Simulation summary

| Crystal | Symmetry | Theory | Result |
|---|---|---|---|
| YSc$_{2}$MgCu$_{4}$ | #166 | DFT-r2SCAN | ⟨V$_{Bader}$⟩(Y) 15.9 Å^3; ⟨V$_{Bader}$⟩(Sc) 12.0 Å^3; ⟨V$_{Bader}$⟩(Mg) 6.0 Å^3; ⟨V$_{Bader}$⟩(Cu) 23.8 Å^3 |
| UAl$_{2}$Si | #123 | DFT-r2SCAN | unscreened Drude plasma energy 4.94 eV; minimum principal-axis bare plasma energy ħω_p,min 4.48 eV; lowest-energy plasmon 16.64 eV; Q$_{LSP}$ (−ε′/ε″) at 633 nm 0.15; fraction of incident sunlight absorbed by an opaque specimen 38 %; T$_{vis}$ of a 10 nm film 21 % |
| MnSnS$_{2}$ | #166 | DFT-r2SCAN | Re(ε) at 633 nm -2.5; imaginary part of the dielectric function at 633 nm 12 |
| Rb2Au2PaTe4 | C2/m | r2SCAN+rVV10 | atomic volume 34.4 Å³ per atom |
| Rb$_{2}$LiAmCl$_{6}$ | #225 | r2SCAN+rVV10 | atomic volume 27.9 Å³ per atom |
| Rb3LuSb2O6 | P-3m1 | r2SCAN shifted to the HSE06 gap | ordinary refractive index at 589 nm 1.95; n (E ∥ c, λ = 589 nm) 1.86 |
| Sr$_{2}$LaF$_{7}$ | #160 | DFT-r2SCAN | d$_{NN}$(La–F) 2.36 Å; d$_{NN}$(Sr–F) 2.37 Å; nearest-neighbour spacing d(F–F) 2.44 Å |
| Ti2Pd2In | P4/mbm | DFT-r2SCAN | maximum ρλ over the transport axes 21.3 ×10⁻¹⁶ Ω m²; degree of transport spin polarisation 6 % |
| Hf$_{5}$VRh$_{4}$ | #123 | DFT-r2SCAN | atomic volume 17.4 Å³ per atom |
| Ti$_{6}$InBi | #200 | DFT-r2SCAN | shear modulus 61.0 GPa; Young's modulus E 154 GPa; Poisson ratio (ν) 0.26; mass density 6.78 g/cm3; bulk modulus under hydrostatic loading 108 GPa; A^U 0.38 |
| K$_{3}$Zn$_{2}$MnF$_{9}$ | #123 | r2SCAN+U | E_above_hull 3 meV per atom; mass density 3.81 g/cm3 |
| Ba$_{3}$Zn$_{9}$In$_{2}$ | #71 | DFT-r2SCAN | average Bader charge of Ba 1.15 e; average Bader charge of Zn -0.35 e; average Bader charge of In -0.15 e |
| BiAlS$_{2}$ | #13 | DFT-r2SCAN | shear modulus 26.2 GPa; Young's modulus E 70.6 GPa; Poisson ratio (ν) 0.35; mass density 5.65 g/cm3; bulk modulus under hydrostatic loading 75.6 GPa; A^U 9.0 |
| Li$_{3}$Rh$_{2}$PaS$_{6}$ | #12 | DFT-r2SCAN | unsigned on-site spin magnetic moment (Rh, w/ SOC) 0.52 Bohr magnetons; unsigned on-site spin magnetic moment (Pa, w/ SOC) 0.38 Bohr magnetons; net spin moment with SOC 1.97 μB per formula unit |
| Mg$_{5}$NiO$_{6}$ | #12 | r2SCAN+U | K$_{0}$ 174 GPa |
| Rb$_{2}$KAmCl$_{6}$ | #166 | r2SCAN+rVV10 | ΔH$_{f}$ -2.31 eV/atom |
| Ho8CoGa3 | P63mc | DFT-r2SCAN | atomic volume 24.2 Å³ per atom |
| Rh3Pt4Cu2 | C2/m | DFT-r2SCAN | ⟨V$_{Bader}$⟩(Rh) 13.9 Å^3; ⟨V$_{Bader}$⟩(Pt) 16.1 Å^3; ⟨V$_{Bader}$⟩(Cu) 10.1 Å^3 |
| RbCuUTe$_{3}$ | #63 | DFT-HSE06 | calculated band gap 1.59 eV |
| LaMoN$_{3}$ | #11 | DFT-r2SCAN | m$_{e}$* along b 0.83 m_e; m$_{e}$* (19° from a*) 0.98 m_e; electron mass 19° off the c-axis 3.8 m_e |
| TiV$_{5}$Au$_{2}$ | #115 | DFT-r2SCAN | nearest-neighbour spacing d(V–V) 2.43 Å; d$_{NN}$(Ti–V) 2.47 Å; d$_{NN}$(V–Au) 2.73 Å |
| Ca$_{2}$Rh$_{2}$Al | #71 | DFT-r2SCAN | unscreened plasma frequency 4.71 eV; root-mean-square Fermi velocity 6.38 ×10⁵ m/s; interconnect figure of merit ρλ 14.8 ×10⁻¹⁶ Ω m²; plasma frequency along the direction where it is lowest 3.52 eV; maximum plasma frequency 5.78 eV; resistivity × MFP along the best axis 10.8 ×10⁻¹⁶ Ω m² |
| RuRh$_{2}$PtGa$_{4}$ | #166 | DFT-r2SCAN | density of states at the Fermi energy including spin-orbit interaction 0.38 per eV per atom |
| Ce$_{3}$Ta$_{2}$N$_{6}$ | #139 | DFT-r2SCAN | density of states at the Fermi energy including spin-orbit interaction 0.51 per eV per atom |
| Sm$_{2}$ZrS$_{5}$ | #62 | DFT-r2SCAN | ΔH$_{f}$ -2.21 eV/atom |
| V4InC2P | P-6m2 | DFT-r2SCAN | atomic volume 12.1 Å³ per atom |
| C$_{17}$H$_{15}$NO | #2 | r2SCAN+rVV10 | oxygen electric field gradient (V$_{zz}$) -14.1 ×10²¹ V/m²; asymmetry parameter of the electric field gradient at O 0.30; absolute value of the nuclear quadrupole coupling constant of oxygen 8.71 MHz; highest-frequency O NQR line 2.57 MHz; nitrogen electric field gradient (V$_{zz}$) -5.55 ×10²¹ V/m²; asymmetry parameter of the electric field gradient at N 0.38 |
| KHgF$_{6}$ | #2 | DFT-r2SCAN | ΔH$_{f}$ -1.42 eV/atom |
| C$_{10}$H$_{20}$N$_{2}$O$_{8}$ | #7 | r2SCAN+rVV10 | n(N 2p) per atom summed over filled states 3.7; nitrogen 2p band centre (filled states only, valence band top at zero) -6.80 eV |
| C24H36F3NO2 | P1 | r2SCAN+rVV10 | effective mass of holes at 4° to the a-axis 25 m_e |
| NbIrAl$_{2}$ | #123 | DFT-r2SCAN | Im ε$_{inter}$ at ħω = 3 eV 15; Im ε$_{inter}$ at ħω = 5 eV 6.9 |
| K$_{3}$LiCe$_{3}$S$_{8}$ | #166 | r2SCAN+SOC | spin splitting of the valence band 0.00 meV; linear spin-splitting coefficient for holes 0.00 eV Å; conduction-electron spin splitting 0.00 meV; spin-splitting parameter α of the conduction band 0.00 eV Å |